Within HSE03, Co3Cu in I4/mmm, No. 139 is found to have a density of states within about 0.2 eV of the Fermi energy of 0.462 states/eV per atom, a spin polarization near EF of -53.32 % and a largest single-site spin moment (m_max) of 2.138 μB.
Within r2SCAN+SOC, SnTe2 in I4/mmm is found to have a density of states within about 0.2 eV of the Fermi energy of 0.602 states/eV per atom.
Within N12, AlNb2 in Fmmm, No. 69 is found to have a density of states within about 0.2 eV of the Fermi energy of 0.791 states/eV per atom, an average vF of 4.482 10⁵ m/s, a ħω_p (directional average) of 5.854 eV and a directionally averaged resistivity–mean free path product of 8.448 10⁻¹⁶ Ω m².
Cu2LaMg in Fm-3m, No. 225 ((111) biaxial strain, ε = +2.4%) was studied in r²SCAN, where its density of states within about 0.2 eV of the Fermi energy equals 0.711 states/eV per atom, its average vF equals 4.316 10⁵ m/s and its mean in-plane stress (negative in compression) equals 1.477 GPa.
Within MS-B86bl, C2Nb3VZn2 in P3m1, No. 156 is found to have a density of states within about 0.2 eV of the Fermi energy of 0.438 states/eV per atom.
TiNbW2N4 in Amm2 was studied in PBEsol, where its density of states within about 0.2 eV of the Fermi energy equals 0.279 states/eV per atom, its polycrystalline shear modulus in the Voigt-Reuss-Hill approximation equals 240.4 GPa, its VRH-averaged elastic modulus E equals 590.7 GPa, its isotropic Poisson ratio (VRH) equals 0.228, its longitudinal wave velocity of the polycrystalline aggregate equals 7.633 km/s and its shear sound speed (polycrystalline) equals 4.529 km/s.
CGe3Pb2 in Imm2, No. 44 was studied in LDA, where its density of states within about 0.2 eV of the Fermi energy equals 0.352 states/eV per atom.
Within r²SCAN, Ir2MgSn2 in P-3m1, No. 164 is found to have a density of states within about 0.2 eV of the Fermi energy of 0.376 states/eV per atom, a ħω_p (directional average) of 5.228 eV, an in-plane Drude plasma frequency of 5.624 eV, a Drude plasma frequency for light polarized along c of 4.329 eV, a directionally averaged resistivity–mean free path product of 13.19 10⁻¹⁶ Ω m² and a (ρλ)_ab of 11.28 10⁻¹⁶ Ω m².
BaCuNi in P-6m2, No. 187 was studied in PBEsol, where its density of states within about 0.2 eV of the Fermi energy equals 0.650 states/eV per atom, its average vF equals 3.741 10⁵ m/s, its polycrystalline shear modulus in the Voigt-Reuss-Hill approximation equals 24.30 GPa, its VRH-averaged elastic modulus E equals 63.56 GPa, its elastic constant C11 equals 96.45 GPa and its elastic constant C12 equals 50.14 GPa.
Within PBEsol, CaIn4La in Imm2, No. 44 (uniaxially strained by -1% along [100]) is found to have a density of states within about 0.2 eV of the Fermi energy of 0.555 states/eV per atom, a strain energy Es of 0.532 meV/atom and a uniaxial stress (+ tensile, − compressive) of -0.692 GPa.
Within PBEsol, AlIn2Mg in I-4m2, No. 119 ((001) biaxial strain, ε = +1.5%) is found to have a density of states within about 0.2 eV of the Fermi energy of 0.403 states/eV per atom, an average vF of 12.19 10⁵ m/s and a mean in-plane stress (negative in compression) of 0.884 GPa.
Within BEEF-vdW, Hf2Mo2C3N in Pmmm is found to have a density of states within about 0.2 eV of the Fermi energy of 0.359 states/eV per atom.
Within SCAN, Ga3LaPd in I4mm, No. 107 is found to have a density of states within about 0.2 eV of the Fermi energy of 0.420 states/eV per atom.
Within LDA (VWN), AlNb8 in Fmmm, No. 69 is found to have a density of states within about 0.2 eV of the Fermi energy of 1.009 states/eV per atom.
Within r²SCAN, PdSe in P42/mmc (at 6 GPa) is found to have a density of states within about 0.2 eV of the Fermi energy of 0.241 states/eV per atom, an average vF of 2.780 10⁵ m/s, a ħω_p (directional average) of 1.521 eV, an in-plane Drude plasma frequency of 1.317 eV, a Drude plasma frequency for light polarized along c of 1.865 eV and a directionally averaged resistivity–mean free path product of 72.00 10⁻¹⁶ Ω m².
Li2Sr in P6/mmm, No. 191 was studied in PBEsol, where its density of states within about 0.2 eV of the Fermi energy equals 0.671 states/eV per atom, its average vF equals 5.497 10⁵ m/s, its ħω_p (directional average) equals 4.297 eV, its in-plane Drude plasma frequency equals 4.598 eV, its Drude plasma frequency for light polarized along c equals 3.620 eV and its directionally averaged resistivity–mean free path product equals 17.25 10⁻¹⁶ Ω m².
Within SCAN+rVV10, TaMoAs2 in Imm2 (+2% biaxial strain in the (100) plane) is found to have a density of states within about 0.2 eV of the Fermi energy of 0.353 states/eV per atom, an average vF of 4.845 10⁵ m/s, a strain energy Es of 12.70 meV/atom and a mean in-plane stress (negative in compression) of 6.177 GPa.
Within HISS, Ag2In in Fd-3m, No. 227 is found to have a density of states within about 0.2 eV of the Fermi energy of 0.254 states/eV per atom.
C4HfNb2Ta in P3m1, No. 156 was studied in r²SCAN, where its density of states within about 0.2 eV of the Fermi energy equals 0.475 states/eV per atom.
Within MS2, CoGaNi2 in F-43m, No. 216 is found to have a density of states within about 0.2 eV of the Fermi energy of 0.796 states/eV per atom, an average vF of 3.849 10⁵ m/s, a spin polarization near EF of -51.05 % and a largest single-site spin moment (m_max) of 1.659 μB.
Within OFR2, Nb3V in Fm-3m, No. 225 is found to have a density of states within about 0.2 eV of the Fermi energy of 1.554 states/eV per atom and an average vF of 4.442 10⁵ m/s.
Within HISS, HfCu3S4 in P-43m (on the lattice of HfAg3S4) is found to have a density of states within about 0.2 eV of the Fermi energy of 0.732 states/eV per atom.
LiYAuGa in F-43m was studied in r²SCAN, where its density of states within about 0.2 eV of the Fermi energy equals 0.488 states/eV per atom.
NiP in Cmcm was studied in MS2 (remark: doubtful: the average over energy may be far from the value at the Fermi level itself, and can even change the other way), where its density of states within about 0.2 eV of the Fermi energy equals 0.383 states/eV per atom.
Au2MoPt2 in P-3m1, No. 164 (uniaxially strained by +1% along [1-100]) was studied in optB86b-vdW, where its density of states within about 0.2 eV of the Fermi energy equals 0.875 states/eV per atom.
Within LDA, PdSi5W4 in P4/mmm, No. 123 is found to have a density of states within about 0.2 eV of the Fermi energy of 0.686 states/eV per atom.
Within r2SCAN+SOC, N4Nb2RuTi in P-3m1, No. 164 (at the lattice parameters of TiMo2RuN4) is found to have a density of states within about 0.2 eV of the Fermi energy of 0.553 states/eV per atom.
Within mBEEF, InNi2PdSb in P3m1, No. 156 (external pressure of 2.5 GPa) is found to have a density of states within about 0.2 eV of the Fermi energy of 0.483 states/eV per atom.
Within r2SCAN+D3(BJ), Pt2S2Se4Zr in P3m1, No. 156 is found to have a density of states within about 0.2 eV of the Fermi energy of 0.116 states/eV per atom.
TaRh2 in P63/mmc was studied in HSE06, where its density of states within about 0.2 eV of the Fermi energy equals 0.656 states/eV per atom.
Within r2SCAN+D3(BJ)+SOC, Cu2Sc3Zr in P4/mmm, No. 123 ((001) biaxial strain, ε = +2.4%) is found to have a density of states within about 0.2 eV of the Fermi energy of 0.828 states/eV per atom and a mean in-plane stress (negative in compression) of 3.401 GPa.
Au2VZr5 in P-4m2, No. 115 was studied in BEEF-vdW (remark: not the ground state), where its density of states within about 0.2 eV of the Fermi energy equals 0.944 states/eV per atom, its spin polarization near EF equals -15.27 % and its largest single-site spin moment (m_max) equals 1.152 μB.